First-principles data

## monoclinic CeTe2I2(111) (C2/m)
r2SCAN+rVV10 results
surface energy σ: 0.22 J/m^2

## cubic Li2CuSb(111) (F-43m)
DFT (r2SCAN) results
surface energy σ: 0.56 J/m^2